Simulation summary

Formula  Symmetry  System  Method  Remark  Result
ZnCdIn4O8  F-43m  Cd_i[0] center, 28-atom cell, chemical potentials of the pure elements  DFT-PBEsol  doubtful  defect formation enthalpy ΔHf 2.95 eV
SiGeC2  P31m  -  DFT-PBEsol  -  theoretical Eg 0.70 eV
Li4Zn4AsP3  P-43m  -  DFT (LDA)  -  heat of formation -0.57 eV/atom
Li2AgSn2 (001) surface  I4_1/amd  d_slab = 19.8 Å  DFT-PBE  -  E_vac − EF 3.83 eV